Relaxed structures from a DFT study of W substituting for Si at the coincidence interface of C54 TiSi2(001) with bcc Ta(110)

They can include metastable forms and reference structures, such as a clean host or a free molecule. Learned potentials proposed many of the starting structures, and made any amorphous part.

A periodic cell (Si71Ta60Ti36W), relaxed in r2SCAN with the first 33 atoms held:
168
Lattice="7.1153 4.1324 0 -7.2 12.3972 0 -0.6965 -0.1469 22.2986" pbc="T T T"
Ta 2.035 4.507 18.835
Ta 0.564 1.54 19.219
Ta -2.115 6.433 19.221
Ta 0.659 7.025 19.24
Ta 3.507 7.469 19.218
Ta -0.79 9.544 19.167
Ta -2.353 11.867 19.162
Ta -3.794 14.383 19.241
Ta -1.022 14.981 19.207
Ta -0.773 4.052 19.287
Ta 4.842 4.965 19.277
Ta -3.633 8.828 19.296
Ta 0.491 12.584 19.294
Ta 2.095 10.055 19.424
Ta -5.242 11.346 19.424
Si 4.44 3.232 21.324
Si -0.367 5.791 21.334
Si -2.848 10.268 21.32
Si -0.292 11.151 21.319
Si 2.057 1.671 21.457
Si -0.278 2.968 21.527
Ti 2.036 4.512 21.451
Si 4.355 6.055 21.519
Si -3.042 7.256 21.472
Si 2.013 7.353 21.452
Si -0.079 14.169 21.454
Ti -0.282 0.277 21.595
Ti -2.762 4.611 21.595
Ti -0.439 8.493 21.567
Ti -2.695 12.928 21.564
Ti -5.122 8.642 21.68
Si 1.973 9.988 21.915
Si -5.097 11.433 21.916
Si 3.99 3.99 1.287
Si 1.501 5.321 1.284
Ti -0.844 6.715 1.325
Ti -0.864 15.011 1.309
Ti 1.585 2.566 1.386
Si -0.765 3.966 1.368
Si 6.252 5.361 1.362
Ti 3.902 6.751 1.383
Si 1.547 8.124 1.365
Si -0.91 9.459 1.373
Si -0.785 12.274 1.353
Si -3.261 13.598 1.383
Si -3.187 8.135 1.478
Si 3.922 9.466 1.512
Ti -3.146 10.844 1.53
Ti 1.446 10.886 1.526
Si -5.625 12.259 1.52
Si 1.478 13.598 1.478
Ti -0.797 2.59 3.521
Ti 3.963 2.611 3.506
Si 1.622 4 3.47
Si 6.368 3.987 3.489
Si -0.863 5.339 3.505
Si 3.905 5.316 3.47
Ti 1.562 6.711 3.464
Si -0.795 8.133 3.506
Ti -0.812 10.875 3.54
Si -0.866 13.618 3.489
Si 1.563 1.224 3.583
Ti -3.185 6.731 3.594
Si 3.972 8.108 3.569
Si 1.534 9.431 3.569
Si -3.213 9.458 3.643
Ti -5.562 10.855 3.608
Si -3.17 12.279 3.588
Si 1.61 12.268 3.604
Si 2.712 3.247 5.642
Ti 0.386 4.625 5.586
Ti 5.116 4.663 5.612
Si 2.78 6.045 5.589
Si 0.391 7.468 5.581
Si -6.833 11.59 5.642
Si -2.021 14.27 5.619
Si 0.42 1.921 5.696
Si -2.016 3.248 5.666
Si -1.936 6.077 5.723
Si -4.372 7.411 5.727
Ti 2.785 8.808 5.715
Si -4.333 10.184 5.745
Si 0.44 10.222 5.674
Si -2.047 11.519 5.721
Ti -4.415 12.912 5.705
Ti 0.348 12.936 5.656
Ti -1.962 8.788 5.765
Si 0.407 6.077 7.53
Si 5.158 3.243 7.654
Si 0.311 14.368 7.678
Si 2.775 1.915 7.844
Si 0.259 3.255 7.822
Ti -2.006 4.622 7.816
Ti 2.602 4.676 7.755
Si 5.124 6.018 7.792
Si 2.676 7.312 7.801
Ti 0.506 8.878 7.816
Si 0.399 11.577 7.811
Ti 0.397 0.514 7.862
Si -1.728 7.402 7.947
Ti -4.17 8.763 7.863
Si -1.835 10.211 7.943
Si 2.878 10.23 7.857
Si -4.406 11.537 7.88
Ti -2.021 12.948 7.873
Si 3.966 3.85 9.566
Si -5.662 9.564 9.592
Ti 0.28 6.906 9.826
Ti 1.392 2.32 9.942
Ti 3.842 6.512 9.934
Si 2.49 8.654 9.883
Ti -0.892 14.977 9.856
W -2.676 6.362 9.992
Ti 1.605 11.019 9.985
Ti -3.062 11.113 9.994
Si 6.053 5.193 10.059
Si -5.625 12.033 10.141
Si -0.618 12.354 10.099
Si -3.274 13.799 10.132
Si -1.154 4.156 10.227
Si -0.682 9.441 10.179
Si 1.833 4.775 10.441
Si -3.574 8.67 10.516
Ta 4.132 3.598 12.071
Ta -5.927 9.799 12.093
Ta -1.516 2.462 12.228
Ta -3.079 4.86 12.228
Ta -1.607 7.901 12.239
Ta 1.15 8.569 12.205
Ta -0.241 5.523 12.271
Ta -0.276 10.98 12.291
Ta -7.288 12.373 12.273
Ta -4.481 12.931 12.266
Ta -1.683 13.447 12.284
Ta 2.646 6.156 12.425
Ta 1.299 3.118 12.476
Ta -4.488 7.311 12.52
Ta -3.095 10.325 12.528
Ta 4.85 5.069 14.541
Ta 0.566 1.439 14.624
Ta -0.853 3.982 14.589
Ta 2.021 4.532 14.611
Ta -2.299 6.426 14.624
Ta 0.537 7.022 14.576
Ta 3.44 7.588 14.625
Ta -0.918 9.461 14.63
Ta -5.221 11.375 14.607
Ta 0.494 12.499 14.61
Ta -3.764 14.436 14.559
Ta -0.942 14.984 14.578
Ta -3.786 8.902 14.711
Ta 1.907 9.988 14.679
Ta -2.355 11.976 14.655
Ta -1.529 2.436 16.914
Ta 1.277 2.937 16.854
Ta 4.164 3.533 16.863
Ta -2.955 4.928 16.916
Ta -0.138 5.499 16.881
Ta 2.766 6.085 16.852
Ta -1.559 7.947 16.913
Ta 1.295 8.552 16.934
Ta -3.062 10.422 16.933
Ta -0.165 11.012 16.928
Ta -7.331 12.345 16.89
Ta -4.494 12.859 16.924
Ta -1.639 13.473 16.88
Ta -4.444 7.391 16.991
Ta -5.888 9.885 16.964

A periodic cell (Si71Ta60Ti36W), relaxed in r2SCAN with the first 33 atoms held:
168
Lattice="7.1153 4.1324 0 -7.2 12.3972 0 -0.6965 -0.1469 22.2986" pbc="T T T"
Ta 2.035 4.507 18.835
Ta 0.564 1.54 19.219
Ta -2.115 6.433 19.221
Ta 0.659 7.025 19.24
Ta 3.507 7.469 19.218
Ta -0.79 9.544 19.167
Ta -2.353 11.867 19.162
Ta -3.794 14.383 19.241
Ta -1.022 14.981 19.207
Ta -0.773 4.052 19.287
Ta 4.842 4.965 19.277
Ta -3.633 8.828 19.296
Ta 0.491 12.584 19.294
Ta 2.095 10.055 19.424
Ta -5.242 11.346 19.424
Si 4.44 3.232 21.324
Si -0.367 5.791 21.334
Si -2.848 10.268 21.32
Si -0.292 11.151 21.319
Si 2.057 1.671 21.457
Si -0.278 2.968 21.527
Ti 2.036 4.512 21.451
Si 4.355 6.055 21.519
Si -3.042 7.256 21.472
Si 2.013 7.353 21.452
Si -0.079 14.169 21.454
Ti -0.282 0.277 21.595
Ti -2.762 4.611 21.595
Ti -0.439 8.493 21.567
Ti -2.695 12.928 21.564
Ti -5.122 8.642 21.68
Si 1.973 9.988 21.915
Si -5.097 11.433 21.916
Si 3.982 4.013 1.302
Si 1.489 5.333 1.294
Ti -0.854 6.715 1.323
Si -0.802 12.289 1.345
Ti -0.869 15.032 1.305
Ti 1.578 2.591 1.397
Si -0.769 3.988 1.4
Si 6.24 5.382 1.369
Ti 3.895 6.766 1.399
Si 1.538 8.127 1.368
Si -0.924 9.457 1.351
Si -3.267 13.629 1.374
Si -3.206 8.127 1.484
Si 3.908 9.475 1.525
Ti -3.154 10.857 1.516
Ti 1.427 10.89 1.509
Si -5.632 12.288 1.512
Si 1.47 13.614 1.458
Ti 3.912 2.631 3.515
Si 1.569 4.026 3.511
Si 6.323 4.008 3.493
Si -0.889 5.345 3.545
Si 3.856 5.333 3.496
Ti 1.538 6.726 3.484
Si -0.815 8.134 3.483
Ti -0.853 10.886 3.504
Si -0.908 13.636 3.47
Si 1.511 1.251 3.584
Ti -0.842 2.606 3.557
Ti -3.185 6.742 3.628
Si 3.961 8.139 3.608
Si 1.516 9.449 3.558
Si -3.254 9.488 3.599
Ti -5.614 10.876 3.579
Si -3.226 12.306 3.555
Si 1.561 12.277 3.573
Ti 5.088 4.689 5.629
Si 2.737 6.069 5.639
Si 0.337 7.478 5.571
Si 0.366 10.238 5.624
Si -6.864 11.612 5.632
Ti 0.309 12.961 5.626
Si -2.054 14.29 5.61
Si 0.375 1.944 5.716
Si -2.082 3.278 5.745
Si 2.677 3.288 5.668
Ti 0.33 4.668 5.681
Si -4.459 7.445 5.674
Ti -2.013 8.817 5.677
Ti 2.729 8.824 5.727
Si -4.368 10.24 5.68
Si -2.085 11.549 5.665
Ti -4.446 12.948 5.687
Si -2.012 6.221 6.004
Si 5.17 3.234 7.646
Si 0.088 6.25 7.614
Ti 0.493 8.915 7.749
Si 0.302 14.376 7.662
Si 2.751 1.921 7.826
Ti 2.47 4.709 7.816
Si 5.061 6.009 7.825
Si 2.596 7.318 7.838
Ti -4.276 8.833 7.756
Si -1.887 10.246 7.771
Si 2.972 10.352 7.807
Si -4.439 11.557 7.848
Si 0.348 11.59 7.78
Ti 0.36 0.518 7.866
Si 0.198 3.232 7.905
Ti -2.043 12.932 7.85
Ti -2.113 4.616 8.047
W -1.916 7.752 8.61
Si 3.952 3.804 9.545
Si -5.675 9.563 9.581
Si 2.742 8.784 9.832
Ti 1.445 2.264 9.946
Ti 0.787 6.97 9.884
Ti -3.087 11.012 9.929
Ti 1.596 11.035 9.913
Ti -0.899 14.95 9.851
Ti 3.82 6.503 9.992
Si 6.051 5.151 10.097
Si -5.616 12.004 10.124
Si -0.633 12.336 10.071
Si -3.25 13.713 10.12
Si -0.828 3.739 10.243
Si -0.484 9.348 10.191
Si -1.677 5.988 10.288
Si 1.901 4.707 10.505
Si -3.576 8.568 10.493
Ta 4.163 3.528 12.062
Ta -5.861 9.787 12.094
Ta -2.917 4.786 12.217
Ta -1.472 7.858 12.155
Ta 1.351 8.536 12.183
Ta -0.213 10.929 12.246
Ta -1.482 2.357 12.323
Ta -0.09 5.447 12.299
Ta -7.25 12.299 12.284
Ta -4.443 12.857 12.264
Ta -1.639 13.392 12.279
Ta 1.329 3.02 12.481
Ta 2.739 6.068 12.499
Ta -4.406 7.228 12.477
Ta -3.021 10.274 12.493
Ta 0.61 1.382 14.646
Ta -0.796 3.934 14.637
Ta 2.062 4.474 14.64
Ta 4.888 5.006 14.579
Ta -2.224 6.402 14.583
Ta 0.612 7.002 14.583
Ta 3.511 7.569 14.646
Ta -0.856 9.428 14.601
Ta -5.175 11.312 14.599
Ta -2.306 11.919 14.64
Ta 0.545 12.456 14.589
Ta -3.721 14.374 14.566
Ta -0.9 14.923 14.584
Ta -3.728 8.857 14.675
Ta 1.977 9.97 14.659
Ta -1.506 2.415 16.932
Ta 1.306 2.907 16.868
Ta 4.187 3.496 16.871
Ta -2.92 4.927 16.916
Ta -0.106 5.488 16.89
Ta 2.801 6.068 16.863
Ta -1.523 7.932 16.894
Ta 1.326 8.549 16.923
Ta -3.032 10.39 16.919
Ta -0.137 10.989 16.913
Ta -7.305 12.311 16.896
Ta -4.469 12.827 16.927
Ta -1.614 13.436 16.876
Ta -4.411 7.38 16.976
Ta -5.862 9.852 16.958

A periodic cell (Si71Ta60Ti36W), relaxed in r2SCAN with the first 33 atoms held:
168
Lattice="7.1153 4.1324 0 -7.2 12.3972 0 -0.6965 -0.1469 22.2986" pbc="T T T"
Ta 2.035 4.507 18.835
Ta 0.564 1.54 19.219
Ta -2.115 6.433 19.221
Ta 0.659 7.025 19.24
Ta 3.507 7.469 19.218
Ta -0.79 9.544 19.167
Ta -2.353 11.867 19.162
Ta -3.794 14.383 19.241
Ta -1.022 14.981 19.207
Ta -0.773 4.052 19.287
Ta 4.842 4.965 19.277
Ta -3.633 8.828 19.296
Ta 0.491 12.584 19.294
Ta 2.095 10.055 19.424
Ta -5.242 11.346 19.424
Si 4.44 3.232 21.324
Si -0.367 5.791 21.334
Si -2.848 10.268 21.32
Si -0.292 11.151 21.319
Si 2.057 1.671 21.457
Si -0.278 2.968 21.527
Ti 2.036 4.512 21.451
Si 4.355 6.055 21.519
Si -3.042 7.256 21.472
Si 2.013 7.353 21.452
Si -0.079 14.169 21.454
Ti -0.282 0.277 21.595
Ti -2.762 4.611 21.595
Ti -0.439 8.493 21.567
Ti -2.695 12.928 21.564
Ti -5.122 8.642 21.68
Si 1.973 9.988 21.915
Si -5.097 11.433 21.916
Si 3.976 3.989 1.296
Si 1.483 5.318 1.293
Ti -0.864 6.699 1.328
Ti -0.877 15.005 1.308
Ti 1.571 2.564 1.385
Si -0.778 3.957 1.379
Si 6.235 5.356 1.365
Ti 3.885 6.738 1.391
Si 1.53 8.101 1.377
Si -0.932 9.432 1.374
Si -0.805 12.261 1.351
Si -3.273 13.594 1.376
Si -3.208 8.114 1.482
Si 3.899 9.444 1.516
Ti -3.163 10.828 1.528
Ti 1.423 10.865 1.52
Si -5.644 12.255 1.514
Si 1.463 13.585 1.467
Ti -0.846 2.58 3.542
Ti 3.919 2.603 3.502
Si 1.576 3.995 3.482
Si 6.325 3.981 3.49
Si -0.909 5.318 3.515
Si 3.854 5.309 3.491
Ti 1.516 6.693 3.496
Si -0.823 8.102 3.533
Ti -0.858 10.858 3.53
Si -0.907 13.607 3.479
Si 1.524 1.221 3.565
Ti -3.224 6.707 3.597
Si 3.927 8.093 3.591
Si -3.25 9.44 3.635
Si 1.486 9.414 3.575
Ti -5.604 10.846 3.589
Si -3.213 12.268 3.572
Si 1.555 12.251 3.591
Si 2.677 3.257 5.64
Ti 0.343 4.631 5.621
Ti 5.091 4.658 5.62
Si 2.74 6.035 5.649
Si -6.873 11.564 5.634
Ti 0.297 12.918 5.646
Si -2.066 14.258 5.604
Si 0.379 1.908 5.687
Si -2.069 3.248 5.708
Si -4.446 7.399 5.682
Si 0.29 7.356 5.65
Ti 2.696 8.763 5.73
Si -4.39 10.183 5.715
Si 0.353 10.176 5.668
Si -2.098 11.506 5.703
Ti -4.462 12.907 5.675
Si -1.976 6.025 5.753
Ti -2.03 8.747 5.765
Si 5.136 3.21 7.65
Si 0.295 14.348 7.681
Ti 0.362 0.486 7.842
Si 2.766 1.922 7.77
Si 0.209 3.21 7.789
Ti 2.512 4.659 7.809
Si 0.158 5.925 7.752
Si 5.039 5.994 7.819
Ti -4.281 8.769 7.8
Ti 0.361 8.832 7.794
Si 2.721 10.253 7.814
Si 0.319 11.554 7.8
Ti -2.055 12.938 7.846
Si 2.525 7.301 7.852
Si -1.919 10.207 7.896
Si -4.444 11.542 7.853
Ti -2.186 4.599 7.954
Si -2.031 7.282 7.993
Si 4.003 3.878 9.571
Si -5.674 9.561 9.608
Si 2.769 8.822 9.838
Ti 1.536 2.269 9.92
Ti 0.717 7.033 9.91
Ti -0.893 15.013 9.863
Ti 3.825 6.545 9.98
Ti 1.552 11.036 9.957
Ti -3.118 11.079 9.956
Si -0.991 1.196 10.065
W -0.487 3.997 10.106
Si -5.633 12.005 10.13
Si -0.667 12.365 10.072
Si -3.206 13.758 10.127
Si -0.621 9.431 10.201
Si -1.817 6.152 10.251
Si -3.544 8.582 10.372
Si 1.924 4.756 10.546
Ta 4.128 3.533 12.068
Ta -5.848 9.867 12.108
Ta -2.917 4.858 12.229
Ta -1.492 7.914 12.238
Ta 1.331 8.602 12.174
Ta -1.447 2.477 12.28
Ta -0.087 5.533 12.298
Ta -0.191 10.994 12.271
Ta -7.263 12.367 12.278
Ta -4.432 12.877 12.258
Ta -1.625 13.441 12.29
Ta -4.374 7.311 12.42
Ta 1.335 3.061 12.5
Ta 2.746 6.147 12.505
Ta -3.003 10.292 12.455
Ta 0.605 1.418 14.638
Ta -0.797 3.982 14.627
Ta 4.896 5.063 14.552
Ta -2.233 6.445 14.593
Ta 0.616 7.051 14.586
Ta 3.512 7.627 14.649
Ta -0.85 9.477 14.617
Ta 1.98 10.021 14.64
Ta -5.176 11.347 14.594
Ta -2.313 11.954 14.636
Ta 0.551 12.501 14.597
Ta -3.733 14.416 14.557
Ta -0.908 14.968 14.587
Ta 2.064 4.534 14.653
Ta -3.729 8.905 14.656
Ta -1.51 2.436 16.927
Ta 1.301 2.93 16.867
Ta 4.181 3.518 16.866
Ta -2.924 4.948 16.916
Ta -0.103 5.512 16.892
Ta 2.799 6.092 16.863
Ta -1.52 7.959 16.901
Ta 1.331 8.579 16.934
Ta -3.032 10.412 16.916
Ta -0.135 11.015 16.916
Ta -7.318 12.333 16.893
Ta -4.474 12.849 16.92
Ta -1.619 13.461 16.878
Ta -4.414 7.404 16.97
Ta -5.864 9.876 16.957

A periodic cell (Si71Ta60Ti36W), relaxed in r2SCAN with the first 33 atoms held:
168
Lattice="7.1153 4.1324 0 -7.2 12.3972 0 -0.6965 -0.1469 22.2986" pbc="T T T"
Ta 2.035 4.507 18.835
Ta 0.564 1.54 19.219
Ta -2.115 6.433 19.221
Ta 0.659 7.025 19.24
Ta 3.507 7.469 19.218
Ta -0.79 9.544 19.167
Ta -2.353 11.867 19.162
Ta -3.794 14.383 19.241
Ta -1.022 14.981 19.207
Ta -0.773 4.052 19.287
Ta 4.842 4.965 19.277
Ta -3.633 8.828 19.296
Ta 0.491 12.584 19.294
Ta 2.095 10.055 19.424
Ta -5.242 11.346 19.424
Si 4.44 3.232 21.324
Si -0.367 5.791 21.334
Si -2.848 10.268 21.32
Si -0.292 11.151 21.319
Si 2.057 1.671 21.457
Si -0.278 2.968 21.527
Ti 2.036 4.512 21.451
Si 4.355 6.055 21.519
Si -3.042 7.256 21.472
Si 2.013 7.353 21.452
Si -0.079 14.169 21.454
Ti -0.282 0.277 21.595
Ti -2.762 4.611 21.595
Ti -0.439 8.493 21.567
Ti -2.695 12.928 21.564
Ti -5.122 8.642 21.68
Si 1.973 9.988 21.915
Si -5.097 11.433 21.916
Si 3.983 4.004 1.294
Si 1.49 5.33 1.288
Ti -0.856 6.715 1.329
Si -0.798 12.278 1.347
Ti -0.87 15.023 1.304
Ti 1.579 2.578 1.387
Si -0.771 3.971 1.376
Si 6.243 5.372 1.364
Ti 3.894 6.756 1.386
Si 1.537 8.122 1.371
Si -0.922 9.455 1.364
Si -3.267 13.61 1.376
Si -3.202 8.13 1.484
Si 3.91 9.467 1.517
Ti -3.155 10.847 1.526
Ti 1.432 10.884 1.516
Si -5.633 12.274 1.514
Si 1.471 13.602 1.466
Ti -0.831 2.603 3.537
Ti 3.932 2.621 3.501
Si 1.592 4.011 3.482
Si 6.334 4 3.484
Si -0.886 5.342 3.521
Si 3.866 5.327 3.48
Ti 1.535 6.716 3.482
Si -0.822 8.131 3.507
Ti -0.848 10.879 3.525
Si -0.898 13.631 3.471
Si 1.527 1.24 3.577
Ti -3.207 6.729 3.607
Si 3.943 8.113 3.582
Si 1.502 9.441 3.564
Si -3.24 9.465 3.632
Ti -5.596 10.867 3.587
Si -3.205 12.291 3.573
Si 1.572 12.271 3.583
Si 2.685 3.266 5.646
Ti 0.348 4.622 5.613
Ti 5.092 4.683 5.611
Si 2.75 6.073 5.633
Si 0.345 7.46 5.59
Si -6.857 11.609 5.627
Ti 0.317 12.963 5.622
Si -2.047 14.287 5.605
Si 0.39 1.937 5.699
Si -2.074 3.273 5.708
Si -4.428 7.435 5.698
Ti -1.994 8.798 5.744
Ti 2.724 8.807 5.704
Si -4.369 10.222 5.711
Si 0.394 10.236 5.66
Si -2.076 11.54 5.704
Ti -4.441 12.935 5.683
Si -1.977 6.053 5.77
Si 5.142 3.252 7.644
Si 0.316 6.073 7.554
Si 0.278 14.387 7.655
Ti 0.372 0.535 7.848
Si 2.769 1.934 7.813
Ti 2.575 4.681 7.776
Si 5.087 6.025 7.786
Ti -4.226 8.824 7.795
Ti 0.42 8.869 7.787
Si 2.828 10.299 7.839
Si 0.343 11.618 7.763
Si 0.235 3.262 7.876
Si 2.572 7.339 7.885
Si -1.877 10.239 7.891
Si -4.433 11.568 7.853
Ti -2.043 12.965 7.853
Ti -2.086 4.647 7.956
Si -1.899 7.37 7.986
Si 3.986 3.863 9.572
Si -5.655 9.644 9.562
Ti 0.376 6.872 9.846
Ti -0.896 14.995 9.847
Ti 1.464 2.304 9.931
Ti 3.848 6.533 9.938
Ti 1.583 11.168 9.888
W 2.672 8.859 9.989
Ti -3.112 11.117 9.965
Si 6.104 5.216 10.055
Si -5.651 12.055 10.13
Si -0.647 12.391 10.075
Si -3.238 13.793 10.131
Si -0.882 3.939 10.221
Si -0.352 9.354 10.204
Si -2.308 6.224 10.315
Si -3.549 8.663 10.418
Si 1.855 4.756 10.454
Ta 4.135 3.556 12.079
Ta -5.866 9.786 12.077
Ta -1.523 7.9 12.232
Ta -1.462 2.39 12.279
Ta -2.936 4.734 12.343
Ta -0.158 5.494 12.277
Ta 1.249 8.545 12.281
Ta -0.201 10.972 12.267
Ta -7.273 12.331 12.279
Ta -4.452 12.893 12.256
Ta -1.645 13.427 12.283
Ta 2.685 6.151 12.432
Ta -4.347 7.196 12.36
Ta 1.32 3.081 12.465
Ta -3.036 10.301 12.484
Ta 0.599 1.405 14.628
Ta -0.816 3.954 14.618
Ta 2.056 4.503 14.619
Ta 4.882 5.025 14.569
Ta -2.242 6.424 14.64
Ta 0.589 7.006 14.611
Ta -0.852 9.466 14.627
Ta -5.178 11.333 14.585
Ta -2.314 11.946 14.638
Ta 0.544 12.486 14.593
Ta -3.734 14.401 14.558
Ta -0.908 14.949 14.584
Ta 3.474 7.548 14.685
Ta -3.735 8.868 14.654
Ta 1.984 10.012 14.68
Ta -1.509 2.418 16.928
Ta 1.294 2.917 16.858
Ta 4.18 3.506 16.865
Ta -2.928 4.929 16.929
Ta -0.114 5.489 16.896
Ta 2.788 6.067 16.863
Ta -1.53 7.95 16.907
Ta 1.321 8.559 16.941
Ta -5.863 9.869 16.95
Ta -3.034 10.408 16.916
Ta -0.136 11.008 16.914
Ta -7.307 12.319 16.892
Ta -4.475 12.841 16.918
Ta -1.624 13.455 16.879
Ta -4.414 7.397 16.972

A periodic cell (Si71Ta60Ti36W), relaxed in r2SCAN with the first 33 atoms held:
168
Lattice="7.1153 4.1324 0 -7.2 12.3972 0 -0.6965 -0.1469 22.2986" pbc="T T T"
Ta 2.035 4.507 18.835
Ta 0.564 1.54 19.219
Ta -2.115 6.433 19.221
Ta 0.659 7.025 19.24
Ta 3.507 7.469 19.218
Ta -0.79 9.544 19.167
Ta -2.353 11.867 19.162
Ta -3.794 14.383 19.241
Ta -1.022 14.981 19.207
Ta -0.773 4.052 19.287
Ta 4.842 4.965 19.277
Ta -3.633 8.828 19.296
Ta 0.491 12.584 19.294
Ta 2.095 10.055 19.424
Ta -5.242 11.346 19.424
Si 4.44 3.232 21.324
Si -0.367 5.791 21.334
Si -2.848 10.268 21.32
Si -0.292 11.151 21.319
Si 2.057 1.671 21.457
Si -0.278 2.968 21.527
Ti 2.036 4.512 21.451
Si 4.355 6.055 21.519
Si -3.042 7.256 21.472
Si 2.013 7.353 21.452
Si -0.079 14.169 21.454
Ti -0.282 0.277 21.595
Ti -2.762 4.611 21.595
Ti -0.439 8.493 21.567
Ti -2.695 12.928 21.564
Ti -5.122 8.642 21.68
Si 1.973 9.988 21.915
Si -5.097 11.433 21.916
Si 3.977 4.013 1.292
Si 1.483 5.342 1.291
Ti -0.863 6.718 1.339
Si -0.804 12.274 1.341
Ti -0.874 15.027 1.297
Ti 1.574 2.592 1.382
Si -0.778 3.979 1.386
Si 6.236 5.382 1.36
Ti 3.887 6.763 1.391
Si 1.534 8.126 1.381
Si -0.926 9.45 1.369
Si -3.27 13.614 1.364
Si -3.207 8.12 1.485
Si 3.899 9.467 1.524
Ti -3.158 10.841 1.519
Ti 1.426 10.882 1.515
Si -5.639 12.281 1.503
Si 1.464 13.602 1.458
Ti -0.864 2.608 3.544
Ti 3.897 2.628 3.485
Si 1.553 4.027 3.488
Si 6.307 4.006 3.478
Si -0.91 5.341 3.54
Si 3.837 5.334 3.485
Ti 1.504 6.722 3.496
Si -0.84 8.14 3.533
Ti -0.857 10.881 3.523
Si -3.218 12.286 3.541
Si -0.913 13.634 3.454
Si 1.486 1.257 3.55
Ti -3.226 6.728 3.619
Si 3.919 8.121 3.598
Si 1.475 9.441 3.573
Si -3.237 9.456 3.628
Ti -5.613 10.872 3.565
Si 1.564 12.273 3.579
Si 2.668 3.305 5.632
Ti 5.081 4.702 5.615
Si 2.726 6.082 5.638
Si 0.3 7.448 5.632
Si -6.866 11.616 5.607
Ti -4.461 12.965 5.603
Ti 0.294 12.968 5.611
Si -2.064 14.315 5.553
Si 0.373 1.958 5.695
Si -2.095 3.284 5.734
Ti 0.333 4.65 5.655
Si -4.457 7.44 5.705
Ti 2.687 8.81 5.731
Si -4.401 10.191 5.667
Si 0.356 10.247 5.686
Si -2.087 11.539 5.681
Si -1.988 6.046 5.805
Ti -2.032 8.803 5.802
Si 5.125 3.243 7.631
Si 0.26 6.103 7.641
Si 2.744 1.95 7.724
Si -4.515 11.57 7.656
Si 0.262 14.386 7.659
Ti 0.346 0.533 7.837
Ti 2.554 4.699 7.799
Si 5.079 6.023 7.814
Ti -4.278 8.834 7.829
Ti 0.331 8.896 7.81
Si 2.73 10.264 7.821
Si 0.315 11.663 7.792
Ti -2.117 12.999 7.754
Si 0.221 3.25 7.922
Si 2.56 7.346 7.857
Si -1.998 10.355 7.939
Ti -2.122 4.631 8.027
Si -1.994 7.319 8.073
Si 3.969 3.797 9.573
Si 1.174 13.513 9.612
Ti -3.566 11.129 9.84
Ti -0.961 14.907 9.841
Ti 1.584 2.203 9.902
Ti 0.629 7.05 9.879
Si 2.769 8.792 9.859
Ti 3.834 6.508 9.982
Ti 1.551 10.997 9.965
W -1.004 11.995 10.033
Si 6.125 5.154 10.095
Si -5.919 11.975 10.204
Si -3.1 13.688 10.189
Si -0.825 3.837 10.259
Si -1.929 6.237 10.349
Si 1.838 4.724 10.435
Si -3.566 8.632 10.386
Si -0.616 9.434 10.378
Ta 4.093 3.471 12.086
Ta -5.76 9.834 12.117
Ta -2.901 4.787 12.224
Ta 1.393 8.529 12.194
Ta -1.509 2.36 12.299
Ta -0.096 5.473 12.274
Ta -1.435 7.89 12.299
Ta -2.816 10.356 12.281
Ta -4.469 12.84 12.26
Ta 1.279 3.019 12.416
Ta -4.27 7.269 12.409
Ta -0.012 10.983 12.407
Ta -7.331 12.28 12.357
Ta -1.564 13.421 12.361
Ta 2.722 6.044 12.46
Ta 0.616 1.396 14.644
Ta -0.787 3.935 14.622
Ta 2.06 4.465 14.615
Ta 4.882 5 14.581
Ta -2.2 6.399 14.628
Ta 0.64 7.001 14.602
Ta 3.521 7.561 14.631
Ta -3.658 8.889 14.639
Ta -5.14 11.322 14.593
Ta -2.271 11.895 14.63
Ta 0.628 12.507 14.648
Ta -3.724 14.36 14.56
Ta -0.886 14.923 14.64
Ta -0.805 9.439 14.659
Ta 2.033 9.992 14.662
Ta -1.504 2.413 16.927
Ta 1.307 2.906 16.861
Ta 4.179 3.49 16.87
Ta -2.916 4.922 16.921
Ta -0.098 5.483 16.892
Ta 2.808 6.062 16.855
Ta -1.504 7.936 16.908
Ta 1.35 8.549 16.941
Ta -3.006 10.392 16.911
Ta -0.103 10.993 16.934
Ta -7.308 12.321 16.91
Ta -4.46 12.829 16.922
Ta -1.601 13.434 16.889
Ta -4.383 7.392 16.973
Ta -5.83 9.868 16.958
